| crystal | system | theory | remark | result |
|---|---|---|---|---|
| the gas-phase protolysis GeH3NH2 + NH3 → GeH2(NH2)2 + H2 | - | PW6B95-D3(BJ)//ωB97X-D3(BJ) | - | reaction enthalpy at 298 K -2.7 kJ/mol |
| gas-phase proton-transfer reaction SiHF2N(CH3)2 + HF → SiF3N(CH3)2 + H2 | - | PW6B95-D3(BJ)//ωB97X-D3(BJ) | - | reaction enthalpy at 298 K -142.4 kJ/mol |
| gas-phase silylation Rh(acac)(cod) + SiHCl3 → Rh(SiCl3)(cod) + Hacac | Hacac: acetylacetone (enol), acac: acetylacetonate, cod: 1,5-cyclooctadiene | PBE0-D3(BJ)//ωB97X-D3(BJ) | not checked against measurements; an atom bridges the metal and another atom in the product | reaction enthalpy at 298 K 68.2 kJ/mol |
| gas-phase ligand exchange AlH(CH3)2 + Si(CH3)3(N(CH3)2) → Al(N(CH3)2)(CH3)2 + SiH(CH3)3 | - | r2SCAN-D4//ωB97X-D3(BJ) | not checked against measurements | reaction enthalpy at 298 K -44.2 kJ/mol |
| gas-phase addition reaction of WOCl4 with H2S giving W(OH)(SH)Cl4 | - | ωB97M-V//ωB97X-D3(BJ) | not checked against measurements | reaction enthalpy at 298 K 59.8 kJ/mol; Gibbs energy of reaction at 100 °C and 1 bar 113.6 kJ/mol; Gibbs energy of reaction at 200 °C and 1 bar 128.1 kJ/mol; Gibbs energy of reaction at 300 °C and 1 bar 142.3 kJ/mol; Gibbs energy of reaction at 400 °C and 1 bar 156.3 kJ/mol |
| gas-phase protolysis Cu(P(CH3)3)(acac) + HI → Cu(P(CH3)3)I + Hacac | Hacac: acetylacetone (enol), acac: acetylacetonate | PBE0-D3(BJ)//ωB97X-D3(BJ) | the same calculation in ωB97M-V missed its lab check on transition metals' reaction enthalpies | reaction enthalpy at 298 K -84.1 kJ/mol |
| gas-phase proton-transfer reaction HfI4 + CH3SH → Hf(CH3S)I3 + HI | - | CCSD(T)//ωB97X-D3(BJ) | the same calculation in ωB97M-V missed its lab check on transition metals' reaction enthalpies | reaction enthalpy at 298 K 46.4 kJ/mol |
| bimolecular gas-phase abstraction step CH3 + Hf(CH3O)4 → CH4 + Hf(CH3O)3(HCHO) | - | PW6B95-D3(BJ)//ωB97X-D3(BJ) | the same calculation in ωB97M-V missed its lab check on transition metals' reaction enthalpies | reaction enthalpy at 298 K -51.7 kJ/mol |